{"formula": "tetragonal silver palladium germanide (Ag4Pd4Ge)", "sg": "I4/mmm, #139", "xc": "r2SCAN+rVV10", "electronic DOS in a window of about ±0.2 eV centered on the Fermi energy [states/eV per atom]": 0.379}
{"formula": "tetragonal intermetallic BaLuIn2", "sg": "P4/mmm, #123", "xc": "HSE", "electronic DOS in a window of about ±0.2 eV centered on the Fermi energy [states/eV per atom]": 0.573, "mean Fermi speed [10⁵ m/s]": 5.808}
{"formula": "trigonal intermetallic Mg6Ag2Pd", "sg": "P-3m1, #164", "xc": "GGA-PBEsol", "electronic DOS in a window of about ±0.2 eV centered on the Fermi energy [states/eV per atom]": 0.304, "Hill shear modulus [GPa]": 24.16, "VRH Young's modulus [GPa]": 63.90, "C11 [GPa]": 113.8, "C12 [GPa]": 52.29, "C13 [GPa]": 18.45}
{"formula": "trigonal zirconium nitride (Zr2N)", "sg": "P-31m, #162", "xc": "r2SCAN-L", "electronic DOS in a window of about ±0.2 eV centered on the Fermi energy [states/eV per atom]": 0.859}